Computed values

formula	symmetry	case	functional	remark	density of states within about 0.2 eV of the Fermi level [states/eV per atom]
TiMo2(11-20) slab	P-3m1	film thickness 8.8 Å	HSE03	-	0.957
Au8Sn	I4/mmm	-	PBEsol+D3(BJ)-ATM	-	0.318
Ta2WSi2(101) slab	P4/mbm	film thickness 12.4 Å	HISS	-	0.361
Ba2LaAu(110) slab	P4mm	film thickness 13.8 Å	HSE06	-	1.078
LaIrZn(100) slab	Pnma	film thickness 10.6 Å	PBEsol	-	0.580
NbMoSi(001) slab	Pnma	film thickness 8.0 Å	PBEsol	-	0.800
Ca3Mg3In2Ga	-	(10-10)-cut slab, ~14 Å thick, indexed on the ordered crystal's axes, outermost Ca replaced by Ba	r2SCAN	doubtful	0.556
BaNiGe2(11-20) slab	R-3m	film thickness 8.1 Å	LDA	-	0.664